Compound & Space group & System & Theory & Remark & Result & experiment \\
\hline
c-Ge (Fd-3m) at a substitutional Tl doping level of 3.4×10²⁰ cm⁻³ (atomic fraction 0.781%) & - & periodic dopants in charge state q = 0, undoped lattice parameters from r2SCAN, w/o SOC, CB edge taken as Ec(L) & DFT-r2SCAN & not checked against measurements; the band edge that is followed isn't the host's outermost in this method & calculated band gap of the undoped host 0.448 eV & - \\
Cu + Hf system (two neutral atoms in free space) & - & sign convention: + for a positive Hf end, state: lowest found & scalar-relativistic r2SCAN & - & dipole moment (0.8 Å apart) 3.85 D; dipole moment (0.9 Å apart) 3.99 D; dipole moment (1 Å apart) 4.13 D; dipole moment (1.1 Å apart) 4.12 D; dipole moment (1.2 Å apart) 3.98 D; dipole moment (1.3 Å apart) 3.83 D & - \\
pristine Cu(111) & - & O atom (bonded to H and C, and to Cu of the surface) of intact adsorbed BuOH, adsorbate coverage of 1.14 per nm² & r2SCAN ΔSCF on r2SCAN+rVV10 geometries & not checked against measurements & core-level O 1s binding-energy shift (relative to O bonded to H and C in gaseous BuOH, after adding the adsorbate-free surface's work function) -0.93 eV; initial-state part of the O 1s shift (relative to O bonded to H and C in gaseous BuOH, after adding the adsorbate-free surface's work function) 2.09 eV; final-state (screening) part of the O 1s shift (relative to O bonded to H and C in gaseous BuOH, after adding the adsorbate-free surface's work function) -3.02 eV & - \\
α-cristobalite SiO2(101) with 4.9 OCH3 per nm² & - & recoil ejection of O(CH3) from the surface, 7.224 eV of recoil energy imparted along the outward normal to the entire O(CH3) moiety, attached via 1 O–Si bond with its O lying 1.83 Å beneath the topmost atom, 1.63 nm² simulation cell, 0 K, single run & r2SCAN molecular dynamics & - & rise of the O(CH3) (at 177.69 fs) 3.51 Å & - \\
Ru(0001)-p(2×2)-O (θ = 1/4, hcp sites) & - & O atom (bonded to Ru) of intact adsorbed RuO4, adsorbate coverage of 0.99 per nm² & r2SCAN ΔSCF on r2SCAN+rVV10 geometries & not checked against measurements; partly dissociated, with a bond stretched by over 18%; at best metastable, as a reacted form is lower & core-level O 1s binding-energy shift (relative to O bonded to Ru in gaseous RuO4, after adding the adsorbate-free surface's work function) -4.46 eV; initial-state part of the O 1s shift (relative to O bonded to Ru in gaseous RuO4, after adding the adsorbate-free surface's work function) -1.06 eV; final-state (screening) part of the O 1s shift (relative to O bonded to Ru in gaseous RuO4, after adding the adsorbate-free surface's work function) -3.40 eV & - \\
4H-SiC & - & V_Si-F_i pair, 4H polytype, charge -1, spin 1, on the hexagonal site of Si, about Cs symmetry, nucleus: Si with 4 C at 1.81 to 1.90 Å, 1.81 Å from the atom with the most spin, mean of 2 alike & DD-PBE0 on HSE06 geometries & - & net spin on the atom (in its Voronoi cell) 0.006 electrons & - \\
cassiterite (SnO2) & - & Na_Sn center, charge state -3 & DFT-PBEsol & - & distance from Na to O (the 2 nearest O) 2.16 Å; stretching force constant between Na and O (the 2 nearest O) 3.5 eV/Å²; distance from Na to O (the 3rd to 6th nearest O) 2.23 Å; stretching force constant between Na and O (the 3rd to 6th nearest O) 2.4 eV/Å² & - \\
gas-phase dissociative electron attachment e⁻ + Nb(O)Me → NbO⁻ + CH3 & - & - & ωB97M-V//ωB97X-D3(BJ) & not checked against measurements & thermochemical threshold energy at 0 K 1.47 eV & - \\
interstitial O in non-crystalline InGaZnO4 & - & charge -2, as an oxide ion, with O bonded to Ga at 1.88 Å, Ga at 1.88 Å, In at 2.07 Å & DFT-r2SCAN & a learned potential made the glass & highest harmonic wavenumber of the defect's atoms, with the host held 657 cm-1; Bader charge of that O -1.31 e & - \\
a-Si3N4 with 4.3 NH2/nm² and 4.3 NH/nm² & - & reaction [C5H8O2]H* + RuO4 → [C5H8O2]ORuO2(OH)* at a full inhibitor layer of pivalic acid (bound by tBuCOOH + NH2* → C5H9O2* + NH3; 3.4 per nm²), at a gas pressure of 10 Pa, in a 1.16 nm² simulation cell & transition-state theory on optB88-vdW//r2SCAN+rVV10 & not checked against measurements; an unconfirmed saddle; its edge-sharing tetrahedra may be unusually reactive; one patch of a glass that a learned potential made; the slab has a lower form; with estimated vibrations & log10 of the reverse rate constant in s⁻¹ (250 °C) -3.4; log10 of the reaction probability per collision (250 °C) -11.8 & - \\
CH3CCHCCH adsorbed on Co/Si-terminated CoSi(100) & - & - & r2SCAN+rVV10//rev-vdW-DF2 & the same calculation in rev-vdW-DF2 missed its lab check; the slab's lower magnetic state isn't used & formation energy (against CH4(g) and H2(g)) 5.03 eV & - \\
the gas-phase dissociative ionization e⁻ + SbH2Me → SbHMe + H⁺ + 2 e⁻ & - & - & B2GP-PLYP-D3(BJ)//ωB97X-D3(BJ) & not checked against measurements & thermochemical threshold energy at 0 K 16.29 eV & - \\
diamond cubic Si & No. 227 & Ni_Si center, lowest-energy configuration for each charge state & DFT-r2SCAN & the spin is unsure & transition level above valence band (+1/0) 0.07 eV; pressure coefficient of the transition level's height above the valence band (+1/0) -9 meV/GPa; pressure coefficient of the transition level's depth below the conduction band (+1/0) -8 meV/GPa & Si (Fd-3m): defect level above the valence band = 0.14 eV (single crystal, for Ni, donor) \\
gas-phase reaction Mg(EtCp)2 + HF → Mg(EtCp)F + EtCpH & - & - & ωB97M-V//PBE0-D3(BJ) & not checked against measurements & reaction enthalpy at 298 K -27.5 kJ/mol; Gibbs energy of reaction at 298 K and 1 bar -45 kJ/mol; Gibbs energy of reaction at 500 K and 1 bar -57 kJ/mol; Gibbs energy of reaction at 700 K and 1 bar -69 kJ/mol & - \\
gaseous MoCl2(PMe3)2⁻ & - & doublet, anion of: dichlorobis(trimethylphosphine)molybdenum & ωB97X-D3(BJ) & a ground state's spin is unsure & largest Cl-Mo-P angle 122 degrees; P-Mo-P angle 88 degrees & - \\
amorphous Si2N2O network & - & reaction Si-N + HF → Si-F + H-N of one molecule with one Si-N bond, for one typical Si–N bond of length 1.75 Å, Si bound to 2 O and 2 N, departing N bound to 3 Si, Si–N–Si angles of 131° and 132° to this bond & rev-vdW-DF2 on r2SCAN+rVV10 geometries & not checked against measurements; a learned potential made the glass & energy of the molecule beside the bond before it reacts (relative to the free gas and the empty glass) -0.26 eV & - \\
cubic diamond (C) & - & B_C-H_i pair, charge 0, C1 but nearly Cs symmetry, local vibrational mode: the 2nd highest of 3 & RPBE at r2SCAN's lattice & - & harmonic wavenumber 2069 cm-1 & - \\
the reaction Mo(NH2)Br4* → MoBr4* + NH2* on Mo/N-terminated β-Mo2N(001) & - & - & harmonic transition-state theory on r2SCAN+rVV10//rev-vdW-DF2 & the same calculation in rev-vdW-DF2 missed its lab check on barriers; may include the slab's own magnetism & log10 of the forward rate constant in s⁻¹ (200 °C) 1.4; log10 of the forward rate constant in s⁻¹ (300 °C) 3.4; log10 of the forward rate constant in s⁻¹ (400 °C) 4.8; log10 of the backward rate constant in s⁻¹ (300 °C, per site at unit coverages) -1.4 & - \\
ZnTe & F-43m & interstitial Si, with the pure elements as reservoirs & DFT-HSE06 & a lower state may be missing; the guest may have taken a host atom's site; not checked against measurements & formation energy with Fermi level at valence band top (charge -2) 7.78 eV & - \\
gas-phase dissociative ionization e⁻ + Nb(O)Me → NbMe⁺ + O + 2 e⁻ & - & - & B2GP-PLYP-D3(BJ)//ωB97X-D3(BJ) & not checked against measurements & thermochemical threshold energy at 0 K 14.43 eV & - \\
CoSi2 & Fm-3m & randomly placed Si atoms on Co sites, 5.8 per 100 lattice sites, or 17% of the Co sites & r2SCAN on PBEsol geometries & - & rough share of the projected density of states at the Fermi level (on Co) 67 %; rough share of the projected density of states at the Fermi level (on Si) 33 % & - \\
breakup of surface-bound B2 into 2 adsorbed B on RuAl(100) terminated by Al & - & - & RPBE//rev-vdW-DF2 & not checked against measurements & reaction energy (each species adsorbed separately) 1.10 eV & - \\
COS adsorbed on bare Ir(111) & - & coverage 0.98 per nm², intact & rev-vdW-DF2 & the same calculation in r2SCAN+rVV10 missed its lab check; at best metastable, as a reacted form is lower in r2SCAN+rVV10 & adsorption energy (negative if bound) -0.60 eV & - \\
tungsten silicide (WSi2) & No. 139 & C11b phase, (100) equibiaxial tensile strain, relaxed along the plane normal & DFT-r2SCAN & not checked against measurements; in r2SCAN an instability sets in before the peak & ideal biaxial strength (first peak of the true stress) 32.8 GPa; engineering biaxial strain at the peak stress 11.4 %; ratio of the ideal strength to the biaxial modulus 0.058 & - \\